| crystal | system | theory | remark | initial-state ΔBE(Zn 1s) vs. the Zn mean in the defect-free film [eV] | initial-state Zn 1s core-level binding energy shift relative to the same atom in the defect-free structure [eV] |
|---|---|---|---|---|---|
| low-density non-crystalline InGaZnO₄ (mass density 5.24 g/cm³) | Zn atom (bonded to 4 O; 3.51 Å from the defect) at interstitial H (charge -1; as H on metal; nearest metals Zn at 1.6 Å, Zn at 2.6 Å, Ga at 2.7 Å, Zn at 3.1 Å and In at 3.1 Å) | r²SCAN | not checked against measurements; a learned potential made the glass; usually not the lowest form at this charge; without the cell's charged background, about 0.2 eV higher per unit of positive charge; with the core hole its sign may differ | -0.27 | -0.19 |
| amorphous oxide with a metal composition of In:Ga:Zn = 1:1:2 | Zn atom (bonded to 4 O; 3.95 Å from the defect) at an O vacancy holding one H (charge -1; as H on metal; the missing O was bonded to 2 Ga and 1 Zn; nearest metals Ga at 1.6 Å, Zn at 2.0 Å, In at 3.0 Å, Zn at 3.2 Å and Zn at 3.4 Å) | r²SCAN | not checked against measurements; a learned potential made the glass; it may ionize in a larger cell; metals trap two of the electrons, and in HSE06 such forms are almost never as stable as charge +1; includes a lasting rearrangement of the glass; without the cell's charged background, about 0.2 eV higher per unit of positive charge; with the core hole its sign may differ | -0.30 | -0.06 |
| amorphous oxide with a metal composition of In:Ga:Zn = 1:1:4 | Zn atom (bonded to 4 O and 1 H; to 4 O without the defect; 1.87 Å from the defect) at interstitial H (charge -1; as H on metal; nearest metals Zn at 1.6 Å, Zn at 1.9 Å, Zn at 2.6 Å, Zn at 2.8 Å and Zn at 2.9 Å) | r²SCAN | not checked against measurements; a learned potential made the glass; usually not the lowest form at this charge; includes a lasting rearrangement of the glass; without the cell's charged background, about 0.2 eV higher per unit of positive charge; with the core hole its sign may differ | 0.35 | 0.46 |
| amorphous In-Ga-Zn oxide (In:Ga:Zn = 5:1:6) | Zn atom (bonded to 3 O; 2.76 Å from the defect) at an O vacancy holding two H (charge +2; as one H on metal and a hydroxyl; the missing O was bonded to 1 In and 3 Zn; nearest metals Zn at 1.8 Å, In at 2.0 Å, Zn at 2.4 Å, Zn at 2.4 Å and In at 3.6 Å) | r²SCAN | not checked against measurements; a learned potential made the glass; includes a lasting rearrangement of the glass; without the cell's charged background, about 0.2 eV higher per unit of positive charge; with the core hole its sign may differ | 0.41 | -0.20 |
| amorphous InZnO_x (In/Zn = 1/3) | Zn atom (bonded to 4 O; 2.46 Å from the defect) at an O vacancy (charge 0; the missing O was bonded to 1 In and 3 Zn; nearest metals Zn at 1.4 Å, Zn at 1.8 Å, In at 2.0 Å, Zn at 2.5 Å and Zn at 3.1 Å) | r²SCAN | not checked against measurements; a learned potential made the glass; the structure isn't a minimum in HSE06; with the core hole its sign may differ | -0.15 | 0.17 |
| amorphous oxide with a metal composition of In:Ga:Zn = 1:3:6 | Zn atom (bonded to 5 O; 3.28 Å from the defect) at an O vacancy holding one H (charge -1; as H on metal; the missing O was bonded to 1 Ga and 3 Zn; nearest metals Ga at 1.8 Å, Zn at 1.9 Å, Zn at 2.2 Å, Zn at 2.6 Å and Zn at 3.3 Å) | r²SCAN | not checked against measurements; a learned potential made the glass; metals trap two of the electrons, and in HSE06 such forms are almost never as stable as charge +1; without the cell's charged background, about 0.2 eV higher per unit of positive charge; with the core hole its sign may differ | 0.02 | 0.10 |
| amorphous oxide with a metal composition of In:Ga:Zn = 2:1:3 | Zn atom (bonded to 4 O; 3.51 Å from the defect) at an O vacancy (charge +2; the missing O was bonded to 1 In, 1 Ga and 2 Zn; nearest metals Zn at 1.8 Å, In at 2.1 Å, Zn at 2.5 Å, Ga at 2.7 Å and Zn at 3.1 Å) | r²SCAN | not checked against measurements; a learned potential made the glass; includes a lasting rearrangement of the glass; without the cell's charged background, about 0.2 eV higher per unit of positive charge; with the core hole its sign may differ | 0.16 | 0.13 |
| amorphous InZnO_x (In/Zn = 1/1) | Zn atom (bonded to 4 O; 3.48 Å from the defect) at an O vacancy holding two H (charge 0; as two H on metals; the missing O was bonded to 3 In and 1 Zn; nearest metals Zn at 1.9 Å, In at 2.1 Å, In at 2.2 Å, In at 2.7 Å and Zn at 3.2 Å) | r²SCAN | not checked against measurements; a learned potential made the glass; with the core hole its sign may differ | -0.23 | 0.04 |
| amorphous Ga-Zn oxide (Ga:Zn = 1:5) | Zn atom (bonded to 4 O; 2.79 Å from the defect) at interstitial H (charge -1; as H on metal; nearest metals Zn at 1.6 Å, Zn at 2.7 Å, Zn at 2.8 Å, Zn at 3.0 Å and Zn at 3.2 Å) | r²SCAN | not checked against measurements; a learned potential made the glass; usually not the lowest form at this charge; includes a lasting rearrangement of the glass; without the cell's charged background, about 0.2 eV higher per unit of positive charge; with the core hole its sign may differ | -0.32 | 0.06 |
| amorphous oxide with a metal composition of In:Ga:Zn = 2:1:2 | Zn atom (bonded to 4 O; 3.75 Å from the defect) at an O vacancy (charge 0; the missing O was bonded to 1 In, 1 Ga and 1 Zn; nearest metals Zn at 1.7 Å, In at 1.8 Å, Ga at 2.4 Å, Zn at 2.9 Å and In at 3.2 Å) | r²SCAN | not checked against measurements; a learned potential made the glass; with the core hole its sign may differ | 0.36 | 0.24 |